DFT results

compound & case & method & remark & long-range migration barrier from the deepest site (charge +1) [eV] \\
\hline
hydrogen interstitial defect in amorphous In-Ga-Sn oxide of metal composition In:Ga:Sn = 4:1:1 & 155-atom model no. 4 & r²SCAN & a learned potential made the glass; the activation energy is too high, to judge by measurements on In-Ga-Zn oxides & 1.49 \\
interstitial H in amorphous In-Hf oxide (In:Hf = 5:1) & 155-atom sample no. 6 & HSE06 (relaxed in HSE06) & a learned potential made the glass; the activation energy is too high, to judge by measurements on In-Ga-Zn oxides & 1.58 \\